Calculated properties

Calculations on a Si vacancy near the interface of HfO2/SiO2 on Si(001) (3.0 Å into the Si from interface 1, the upper (001) face of Si against SiO2, at a site bonded to 4 Si) with TASK (remark: one site in one model; a nearby site is lower; a lower state of another sort isn't counted; not converged with the cell's size; the same calculation in HSE06 missed its lab check) yield an effective U for charge state 0 of 0.70 eV and an effective U for charge state -1 of 0.13 eV.
With TASK, we obtain for Ge on Hf's site near the interface of monoclinic HfO2(001) on amorphous SiO2 (m-HfO$_2$, 0.5 Å from interface 2, 7×O coordination) (remark: one site in one model; the same calculation in HSE06 missed its lab check) an effective U for charge state -1 of -0.75 eV.
Calculations on a near-interface H interstitial at Al$_2$O$_3$ on In$_{0.5}$Ga$_{0.5}$As(110) (0.1 Å into the In0.5Ga0.5As from interface 2, the lower (110) face of In0.5Ga0.5As against Al2O3, bonded to 1 As at charge +1, bonded to 1 Ga at charge -1) with HSE06 (remark: one site in one model; its depth differs with its charge; this method missed its lab check) yield an effective U for charge state 0 of -1.16 eV.
With r²SCAN, we obtain for O vacancy near the amorphous ZrO$_2$/amorphous SiO$_2$ interface (interface 2, depth 1.4 Å into a-SiO$_2$, CN(Si) = 2, CN(Zr) = 1) (remark: one site in one model; not converged with the cell's size; the same calculation in HSE06 missed its lab check) an effective U for charge state 0 of 1.95 eV.
With HISS, we obtain for Sb on Si's site near the interface of SiO2 on Si0.75Ge0.25(001) strained to Si (distance to interface 1 = 1.7 Å, in a-SiO$_2$, O coordination number 4) (remark: one site in one model; includes a wider rearrangement of the stack; the same calculation in HSE06 missed its lab check) an effective U for charge state 0 of 0.74 eV.
With HISS, we obtain for oxygen interstitial (O_i) in a-In-Ga-Zn-O with In:Ga:Zn = 3:1:1 (site hosting a peroxo group at defect charge 0, one O having In neighbors at 2.23 and 2.26 Å, its partner In at 2.08 Å and Ga at 2.14 Å) (remark: a learned potential made the glass; not checked against measurements, and a related check on crystals missed; a single hole may be bound too weakly; one site in one model; includes a lasting rearrangement of the glass) an effective correlation energy U of -1.31 eV.
With TASK, we obtain for an O vacancy near the interface of SiO2 on Si3N4 (model 2) (3.2 Å into the amorphous SiO2 from interface 1, at a site bonded to 2 Si) (remark: one site in one model; the same calculation in HSE06 missed its lab check) an effective U for charge state +1 of -1.38 eV and an effective U for charge state 0 of 5.08 eV.
With TASK, we obtain for extra H atom at an interstitial site near the amorphous La$_2$O$_3$/amorphous HfO$_2$ interface (0.1 Å from interface 1 in a-La$_2$O$_3$, bonded to 1 O for q = +1 and to 1 Hf + 2 La for q = -1) (remark: one site in one model; the H stays a proton, with its electrons on the stack's own atoms; the same calculation in HSE06 missed its lab check) an effective U for charge state 0 of -2.17 eV.
Calculations on the Si-site vacancy in the interface region of SiO$_2$ on a 4H-SiC(11$\bar{2}$0) substrate (6.8 Å inside the 4H-SiC as measured from interface 1, site with 4 bonds to C) with r²SCAN (remark: one site in one model; the defect moves or rebonds away from this site; the same calculation in HSE06 missed its lab check) yield an effective U for charge state +1 of 0.91 eV, an effective U for charge state 0 of -0.52 eV and an effective U for charge state -1 of 0.89 eV.
Calculations on a vacant Si site near the boundary between Al$_2$O$_3$ and a Si(001) substrate (interface 1: upper (001) face of Si next to Al$_2$O$_3$, distance into Si: 4.6 Å, site coordination: 4 Si) with TASK (remark: one site in one model; a nearby site is lower; a lower state of another sort isn't counted; includes a wider rearrangement of the stack; not converged with the cell's size; the same calculation in HSE06 missed its lab check) yield an effective U for charge state +1 of 0.02 eV and an effective U for charge state 0 of 1.23 eV.
Calculations on hydrogen interstitial near the interface between orthorhombic Hf$_{0.5}$Zr$_{0.5}$O$_2$(100) and amorphous Al$_2$O$_3$ (0.2 Å inside o-Hf$_{0.5}$Zr$_{0.5}$O$_2$ from interface #2, 1 O neighbours at charge +1, 1 Al neighbours at charge -1) with HSE06 (remark: one site in one model; the H stays a proton, with its electrons on the stack's own atoms; its depth differs with its charge; this method missed its lab check) yield an effective U for charge state 0 of -2.55 eV.
Calculations on interstitial Ga near the interface of amorphous HfO2 on amorphous In3GaZn2O8 (3.5 Å into the amorphous HfO2 from interface 1, bonded to 5 O at charge +3, bonded to 1 Hf + 3 O at charge +1) with HISS (remark: one site in one model; not converged with the cell's size; the same calculation in HSE06 missed its lab check) yield an effective U for charge state +2 of -1.18 eV.
Calculations on interstitial H near the Al$_2$O$_3$/As-terminated GaAs(001) interface (8.8 Å into the GaAs from interface 1, the upper As-terminated (001) face of GaAs against Al2O3, bonded to 1 As + 1 Ga at charge +1, bonded to 1 Ga at charge -1) with HSE06 (remark: one site in one model; this method missed its lab check) yield an effective U for charge state 0 of -0.90 eV.
With HISS, we obtain for oxygen vacancy (V_O) in the vicinity of the SiO$_2$/Si(001) interface (distance to interface 2 = 3.1 Å, in a-SiO$_2$, Si coordination number 2) (remark: one site in one model; the carrier is trapped on other atoms nearby; its rebonding leaves an atom further out short of a bond; the defect moves or rebonds away from this site; the same calculation in HSE06 missed its lab check) an effective U for charge state 0 of 4.12 eV.
Calculations on a missing O atom near the interface of noncrystalline Al$_2$O$_3$ with the β-Ga$_2$O$_3$($\bar{2}$01) surface (β-Ga$_2$O$_3$ side of interface 1, 6.0 Å deep, site bound to 4 Ga atoms) with r²SCAN (remark: one site in one model; the same calculation in HSE06 missed its lab check) yield an effective U for charge state +1 of -0.61 eV.
With HSE06, we obtain for interstitial carbon close to the interface of Al$_2$O$_3$ with the (0001) face of 4H-SiC (a-Al$_2$O$_3$ on 4H-SiC(0001), Si face, interface 1, 3.1 Å into the Al$_2$O$_3$, neighbours 1 Al, 2 O at q = +2, 4 Al at q = -4) (remark: one site in one model; its depth differs with its charge; this method missed its lab check) an effective U for charge state +1 of -0.11 eV and an effective U for charge state 0 of 0.86 eV.
With HISS, we obtain for extra H atom at an interstitial site near the amorphous La$_2$O$_3$/amorphous SiO$_2$ interface (1.8 Å from interface 2 in a-La$_2$O$_3$, bonded to 1 O for q = +1 and to 3 La for q = -1) (remark: one site in one model; includes a wider rearrangement of the stack; the H stays a proton, with its electrons on the stack's own atoms; not converged with the cell's size; the same calculation in HSE06 missed its lab check) an effective U for charge state 0 of -2.25 eV.
With TASK, we obtain for In on P's site near the interface of Al2O3 on In-terminated InP(001) (1.1 Å into the InP from interface 2, the lower cation-terminated (001) face of InP against Al2O3, at a site bonded to 4 In) (remark: one site in one model; includes a wider rearrangement of the stack; the same calculation in HSE06 missed its lab check) an effective U for charge state +3 of -0.04 eV, an effective U for charge state +2 of 0.85 eV, an effective U for charge state +1 of -0.07 eV, an effective U for charge state 0 of 0.33 eV and an effective U for charge state -1 of 0.50 eV.
With TASK, we obtain for P_In defect close to the pseudomorphic In$_{0.5}$Ga$_{0.5}$As-on-InP(001) interface (1.0 Å from interface 1 on the InP side, at a site with 2 As and 2 P nearest neighbours) (remark: one site in one model; the same calculation in HSE06 missed its lab check) an effective U for charge state +1 of 0.17 eV and an effective U for charge state 0 of 0.47 eV.
With r²SCAN, we obtain for N_O near the interface of the SiO$_2$-capped polar faces of GaN (2.3 Å deep in a-SiO$_2$ on Ga-face GaN (0001), interface 1, 2 Si neighbours) (remark: one site in one model; the same calculation in HSE06 missed its lab check) an effective U for charge state 0 of 1.54 eV.
With TASK, we obtain for an O vacancy near the interface of HfO2 on GaN(0001) (3.7 Å into the amorphous HfO2 from interface 1, the Ga face, (0001), of GaN against HfO2, at a site bonded to 3 Hf) (remark: one site in one model; includes a wider rearrangement of the stack; not converged with the cell's size; a lower structure may be missing; the same calculation in HSE06 missed its lab check) an effective U for charge state +1 of 0.20 eV.
With HSE06, we obtain for extra F atom at an interstitial site near the amorphous Al$_2$O$_3$/amorphous InGaZn$_4$O$_7$ interface (in amorphous Al$_2$O$_3$, 0.1 Å away from interface 1, relaxed coordination 1 × Al + 1 × Zn in charge state +1 and 2 × Al in charge state -1) (remark: one site in one model; includes a wider rearrangement of the stack; involves a charge at which the stack's own anions bond to each other; the defect moves or rebonds away from this site; not converged with the cell's size; this method missed its lab check) an effective U for charge state 0 of -0.33 eV.
With HSE06, we obtain for interstitial H near the interface of amorphous Al2O3 on bixbyite In2O3(001) (1.2 Å into the amorphous Al2O3 from interface 1, bonded to 1 O at charge +1, bonded to 2 In at charge -1) (remark: one site in one model; its depth differs with its charge; this method missed its lab check) an effective U for charge state 0 of -4.05 eV.
Calculations on an Al vacancy near the interface of Al2O3 on Al0.25Ga0.75N(0001) (6.0 Å into the Al0.25Ga0.75N from interface 1, the Ga face, (0001), of Al0.25Ga0.75N against Al2O3, at a site bonded to 4 N) with HISS (remark: one site in one model; the same calculation in HSE06 missed its lab check) yield an effective U for charge state -1 of 0.67 eV and an effective U for charge state -2 of 0.44 eV.
With HISS, we obtain for a Ge vacancy near the interface of SiO2 on Ge(001) (4.9 Å into the Ge from interface 1, at a site bonded to 4 Ge) (remark: one site in one model; not converged with the cell's size; the same calculation in HSE06 missed its lab check) an effective U for charge state 0 of 0.28 eV, an effective U for charge state -1 of 0.45 eV and an effective U for charge state -2 of 0.21 eV.
Calculations on substitutional N on an O site near the amorphous Al$_2$O$_3$/amorphous InGa$_3$Zn$_2$O$_8$ interface (interface 1, depth 1.1 Å into a-InGa$_3$Zn$_2$O$_8$, CN(Ga) = 2, CN(In) = 1) with TASK (remark: one site in one model; includes a wider rearrangement of the stack; not converged with the cell's size; the same calculation in HSE06 missed its lab check) yield an effective U for charge state +2 of 0.11 eV, an effective U for charge state +1 of -0.28 eV and an effective U for charge state 0 of -0.59 eV.
Calculations on substitutional N on an O site near the amorphous HfO$_2$/amorphous InGa$_3$Zn$_2$O$_8$ interface (interface 1, depth 2.3 Å into a-InGa$_3$Zn$_2$O$_8$, CN(Ga) = 2, CN(In) = 1) with HSE06 (remark: one site in one model; includes a wider rearrangement of the stack; not converged with the cell's size; this method missed its lab check) yield an effective U for charge state +2 of -0.41 eV, an effective U for charge state +1 of 0.24 eV and an effective U for charge state 0 of 0.22 eV.
With HISS, we obtain for extra O atom at an interstitial site near the amorphous HfO$_2$/amorphous In$_2$O$_3$ interface (in a-HfO$_2$ 2.4 Å from interface 1, nearest neighbours 1 Hf + 2 O when q = +2, 2 Hf + 2 In when q = -2) (remark: one site in one model; the defect moves or rebonds away from this site; its depth differs with its charge; the same calculation in HSE06 missed its lab check) an effective U for charge state +1 of 0.21 eV.
With HISS, we obtain for an O vacancy near the interface of amorphous Al2O3 on ZnO(11-20) (4.2 Å into the amorphous Al2O3 from interface 1, at a site bonded to 3 Al) (remark: one site in one model; a lower structure may be missing; the same calculation in HSE06 missed its lab check) an effective U for charge state +1 of -1.64 eV.
Calculations on Se on Si's site near the interface of pseudomorphic Si0.75Ge0.25 on Si(001) (2.1 Å from interface 1 on the Si$_{0.75}$Ge$_{0.25}$ side, site with 4 Si neighbors) with HSE06 (remark: one site in one model; this method missed its lab check) yield an effective U for charge state +1 of 0.35 eV.
With r²SCAN, we obtain for an N vacancy in the near-interface region of Si$_3$N$_4$ on polar-face GaN (2.2 Å deep in a-Si$_3$N$_4$ on N-face GaN (000$\bar{1}$), interface 2, 3 Si neighbours) (remark: one site in one model; a nearby site is lower; a lower state of another sort isn't counted; its rebonding leaves an atom further out short of a bond; not converged with the cell's size; the same calculation in HSE06 missed its lab check) an effective U for charge state +2 of -0.42 eV.
With HISS, we obtain for the O interstitial near the interfaces of a Hf$_{0.5}$Zr$_{0.5}$O$_2$/SiO$_2$/Si(001) gate stack (1.5 Å into the amorphous SiO2 from interface 2, the first interface of SiO2 with Hf0.5Zr0.5O2, bonded to 1 O + 1 Si at charge 0, bonded to 2 Si at charge -2) (remark: one site in one model; the defect moves or rebonds away from this site; not converged with the cell's size; its depth differs with its charge; the same calculation in HSE06 missed its lab check) an effective U for charge state -1 of -1.15 eV.